DFT results

compound	case	method	remark	H$_{rel}$ (298 K, separated reactants as zero) [kJ/mol]
an intermediate of the gas-phase ligand exchange NbCl5 + AlI3 → NbCl4I + AlClI2	singlet, with both the old and the new bonds	PW6B95-D3(BJ)//ωB97X-D3(BJ)	not checked against measurements	-94.5
product complex of the gas-phase protolysis RhCp(CO)2 + HCl → RhCl(CO)2 + CpH	in the singlet electronic state	ωB97M-V//ωB97X-D3(BJ)	not checked against measurements	-19.8
the reactant complex of the gas-phase reaction HfCl4 + SiF(OH)(OSiH3)2 → Hf(OSiF(OSiH3)2)Cl3 + HCl	singlet; second reactant: a molecular model of a silanol beside a fluoride; surface modeled: silica	PBE0-D3(BJ)//ωB97X-D3(BJ)	not checked against measurements	-69.0
the product complex of the gas-phase ligand exchange GeCl4 + Al(N(CH3)2)3 → GeCl3N(CH3)2 + Al(N(CH3)2)2Cl	singlet	r2SCAN-D4//ωB97X-D3(BJ)	not checked against measurements	-164.7
prereaction complex for the insertion SiHCl$_{3}$(g) + SiH$_{2}$(g) → SiH$_{2}$ClSiHCl$_{2}$(g)	in the singlet electronic state	PBE0-D3(BJ)//ωB97X-D3(BJ)	not checked against measurements	-39.3
intermediate in the gas-phase ligand-exchange reaction MoBr4 + AlCl3 → MoBr3Cl + AlBrCl2	total spin 1, having the pre-existing bonds as well as the new ones	PBE0-D3(BJ)//ωB97X-D3(BJ)	not checked against measurements	-79.2
reactant-complex minimum on the gas-phase potential energy surface for Al(CH$_{3}$)$_{3}$ + SiF(OH)(OSiH$_{3}$)$_{2}$ → Al(OSiF(OSiH$_{3}$)$_{2}$)(CH$_{3}$)$_{2}$ + CH$_{4}$	singlet; second reactant: a molecular model of a silanol beside a fluoride; surface modeled: silica	PBE0-D3(BJ)//ωB97X-D3(BJ)	not checked against measurements	-69.0
product complex of the gas-phase protolysis Ir(MeCp)(chd) + N2H4 → Ir(NH2NH)(chd) + MeCpH	singlet; MeCpH: 1-methylcyclopentadiene, chd: 1,3-cyclohexadiene	r2SCAN-D4//ωB97X-D3(BJ)	not checked against measurements	54.5
the reactant complex of the gas-phase reaction Al(CH3)3 + cyclo[NHSiH2NHSiH2] → Al(NHSiH2NHSiH2CH3)(CH3)2	singlet; second reactant: a molecular model of a silazane ring of two Si; surface modeled: silicon nitride	ωB97M-V//ωB97X-D3(BJ)	not checked against measurements; a structure keeps a stray imaginary mode	-86.2
intermediate in the gas-phase ligand-exchange reaction RhCl(PF3)2 + SiH2Cl2 → RhH(PF3)2 + SiHCl3	singlet, of the bonds the reaction breaks or makes it has only Rh-Cl (old) and Rh-H (new)	ωB97M-V//ωB97X-D3(BJ)	not checked against measurements	-93.6
reactant complex of the gas-phase abstraction Ni(acac)2 + Cl → Ni(CH3C(O)CHC(CH2)O)(acac) + HCl	quartet; acac: acetylacetonate	ωB97M-V//ωB97X-D3(BJ) (ωB97X-V for some structures)	not checked against measurements; a ground state's spin is unsure	-116.2
intermediate of the gas-phase ligand exchange Ni(CH2CHCH2)Cp + AlH(CH3)2 → NiHCp + Al(CH2CHCH2)(CH3)2	S = 0, new bonds formed and old bonds not yet broken	PBE0-D3(BJ)//ωB97X-D3(BJ)	not checked against measurements	-89.3